DFT results

With r²SCAN+U, we obtain for Cr1 O8 V3 [P1] a net magnetization of 0.42 μB per atom.

With GGA-PBEsol, we obtain for Hf1 Se4 Zr2 [Pnnm] (compare: mixture) a GGA-PBEsol atomic volume of 21.62 Å³ per atom and a PBEsol formation enthalpy ΔHf at 0 K of -1.369 eV per atom.

Calculations on Al3VO6 [R3] with r²SCAN+U yield a G-modulus of 124 GPa and an E of 319 GPa.

With r²SCAN+rVV10, we obtain for P1 V1 [P6₃/mmc] a volume of 14.3 Å³ per atom.

Calculations on Ba1 In2 Pt5 [P3̄m1] with r²SCAN yield a calculated density of 13.09 g/cm3, a formation energy with respect to competing phases of 66 meV/atom, a cohesive energy Ec of 5.03 eV per atom and a D(EF) of 0.41 per eV per atom.

With r²SCAN, we obtain for Mo5 N4 [P6₃/mmc] a calculated density of 9.25 g/cm3, a formation energy with respect to competing phases of 127 meV/atom, a cohesive energy Ec of 5.61 eV per atom and a D(EF) of 0.41 per eV per atom.

With GGA-PBEsol, we obtain for Co2 Cu1 Pd3 Zn6 [P3̄m1] a volume of 12.8 Å³ per atom.

Calculations on the (111̄) facet of P1 Pd4 [Pm] with r²SCAN yield a surface energy γ of 1.39 J m-2.

Calculations on Mg1 Se3 Zr1 [Fddd] with r²SCAN+rVV10 yield a calculated direct gap Eg^dir of 0.69 eV.

With a learned potential, on a structure that the potential relaxed and DFT didn't, we obtain for Ni3 P2 [R32] a volume of the MLFF-optimized structure without DFT optimization of 13.13 Å³ per atom, a MLIP formation energy (MLIP-relaxed structure, no DFT relaxation) of -0.383 eV per atom and an energy relative to competing phases from a machine-learning potential, on a geometry optimized with the potential but not with DFT of 131 meV/atom.

Calculations on Si1 Sn5 [R3̄m] with r²SCAN yield a volume of 25.6 Å³ per atom.

With r²SCAN, we obtain for C1 Th1 [Cmcm] (remark: the magnetic order is undecided) a largest atomic magnetic moment of 0.11 μ_B, a μ_0M_s of 0.11 T and a modulus of the electron spin polarization P(EF) of 6 %.

Calculations on Li2 O3 Ta1 [Pc] with r²SCAN yield a formation energy with respect to competing phases of 20 meV/atom.

With r²SCAN, we obtain for Nb1 Sn2 Ti1 [R3̄m] an enthalpy of formation of -0.26 eV per atom.

With r²SCAN+U fit to orders, Monte Carlo, we obtain for Ac2 Mn1 Ni1 O6 [R3̄] a TC from Jij fitted to energies of spin configurations of 331 K.

Calculations on Re(NH₃)₂O(OH)₂·2H₂O [P2₁/c] with r²SCAN+rVV10 yield a volume of 7.2 Å³ per atom.

Calculations on B2 Cr5 [Cmmm] with r²SCAN yield a volume of 10.1 Å³ per atom.

With r²SCAN+rVV10, we obtain for C3 F18 Li1 P1 [R3] an enthalpy of formation of -2.32 eV per atom.

With r²SCAN, we obtain for the (0001) facet of Gd1 La2 O4 [P3̄m1] a surface energy γ of 0.69 J m-2.

Calculations on Al4 Be15 O21 [Cm] with PBE0 yield a calculated density of 3.27 g/cm3 and a formation energy with respect to competing phases of 47 meV/atom.

Calculations on pilsenite (Bi₄Te₃) [R3̄m] with HSE06 with spin-orbit coupling yield a HSE06 band gap reduction due to spin-orbit coupling of 0.00 eV.

Calculations on Ba2CuSe3 [P4/nmm] with r²SCAN yield a net magnetization of 0.00 μB per atom.

Calculations on Ag1 Br3 Co1 [R3c] with r²SCAN+rVV10 yield a calculated density of 5.72 g/cm3, a formation energy with respect to competing phases of 60 meV/atom and a cohesive energy Ec of 2.99 eV per atom.

With r²SCAN, we obtain for Cr1 La1 O6 Y1 [P1] a calculated density of 5.06 g/cm3, a formation energy with respect to competing phases of 17 meV/atom and a cohesive energy Ec of 6.18 eV per atom.

With a learned potential, on a structure that the potential relaxed and DFT didn't, we obtain for Ba4 H7 [P6₃/mmc] a volume of the MLFF-optimized structure without DFT optimization of 17.96 Å³ per atom, a MLIP formation energy (MLIP-relaxed structure, no DFT relaxation) of -0.535 eV per atom and an energy relative to competing phases from a machine-learning potential, on a geometry optimized with the potential but not with DFT of 54 meV/atom.

With r²SCAN, we obtain for B4 Co8 Re3 Ta1 [Pm] a largest atomic magnetic moment of 0.96 μ_B, a μ_0M_s of 0.00 T, a modulus of the electron spin polarization P(EF) of 0.00 % and an energy gain of the FM state over the most stable alternative spin configuration of -12 meV per magnetic atom.

Calculations on Al1 Cr1 Fe2 O6 [Pna2₁] with r²SCAN+U yield a calculated direct gap Eg^dir of 2.43 eV.

Calculations on Ca1 Co1 Cr1 Se6 V1 [C2/m] with r²SCAN (remark: the magnetic order is undecided) yield a largest atomic magnetic moment of 2.82 μ_B, a μ_0M_s of 0.21 T, a modulus of the electron spin polarization P(EF) of 41 % and an energy gain of the FM state over the most stable alternative spin configuration of 3 meV per magnetic atom.

Calculations on La3Nb2Ge2 [P4/nmm] with r²SCAN yield a volume of 26.3 Å³ per atom.

Calculations on Ag1 Ca2 Ni1 [C2/m] with r²SCAN (remark: the magnetic order is undecided) yield a largest atomic magnetic moment of 0.13 μ_B, a μ_0M_s of 0.01 T, a modulus of the electron spin polarization P(EF) of 1 % and an energy gain of the FM state over the most stable alternative spin configuration of -1 meV per magnetic atom.

With r²SCAN, we obtain for O5 W1 Zn3 [P6̄2c] a net magnetization of 0.00 μB per atom.

Calculations on Ru1 Si3 W2 [P3] with r²SCAN yield a net magnetization of 0.00 μB per atom.